{"formula": "B2H6 adsorbed on bare amorphous InGaZnO4", "case": "coverage 0.86 per nm², reacted: split into B2H5 (on O) and H (on O), 1 B-H bond opened", "xc": "r2SCAN+rVV10", "remark": "not checked against measurements; electrons probably enter the slab's conduction band, so it's sensitive to the cell and method; one small patch, and a learned potential made the glass; other products may be lower", "reactive adsorption energy relative to the gas-phase molecule (negative = exothermic) [eV]": -1.24}
{"formula": "α-quartz SiO2", "case": "phosphorus dopant on a silicon site adjacent to a phosphorus dopant on a silicon site, charge +1, spin 1/2, about C1 symmetry, nucleus: Si with 4 O at 1.60 to 1.64 Å, 3.01 Å from the atom with the most spin", "xc": "PBEsol on HSE06 geometries", "remark": "this charge is never the stable one", "Voronoi spin population of the atom [electrons]": 0.004}